First-principles data

At the SOGGA level, the (110) surface of Sr2HgGe [Fm-3m] (13.6 Å film) shows an E$_{vac}$ − E$_F$ of 2.99 eV.
At the r2SCAN meta-GGA level, Al at the Zn position (site 2 of 2) in MgBe$_2$Zn$_2$S$_5$ [No. 160] (sublattice concentration 1/6) shows an a-axis length of 3.689 angstrom, a lattice parameter c of 46.04 angstrom, an average bond length at the dopant site (4 nearest neighbors) of 2.268 angstrom and a per-atom volume change ΔV/V$_0$ of -0.017 %.
According to PET-OMAD-S (machine-learned potential), Au at the Ag position in W$_4$Ag [No. 87] (sublattice concentration 1/5) has a substitutional energy of -0.71 eV.
According to DFT (PBEsol), a (001) slab of PtSbSe [No. 198] (t$_{film}$ = 9.5 Å) has an average nearest-neighbour interatomic distance of 2.566 angstrom, an extent of the slab's atomic coordinates along the surface normal of 7.978 angstrom and a minimum interatomic distance of 2.510 angstrom.
At the r2SCAN meta-GGA level, Cl at the O position in Zn$_2$OS [No. 122] (sublattice concentration 1/10) shows an a-axis length of 5.013 angstrom, a lattice parameter c of 10.09 angstrom, an average bond length at the dopant site (4 nearest neighbors) of 2.489 angstrom and a per-atom volume change ΔV/V$_0$ of 4.097 %.
At the HSE06 hybrid DFT level, vanadium at the Bi position in Bi$_2$Si$_3$O$_9$ [No. 176] (sublattice concentration 1/4) (remark: doubtful) shows a calculated max. energy gap near E$_F$ of 3.183 eV.
According to r2SCAN meta-GGA, a (010) slab of Ga$_2$PSb [No. 8] (t$_{film}$ = 10.2 Å) has a surface energy of 0.62 J m-2.
At the r2SCAN meta-GGA level, Au at the Ag position in LaAg$_4$Zn [No. 216] (sublattice concentration 1/16) shows a DOS within ~0.4 eV of E$_F$ of 0.443 states/eV per atom.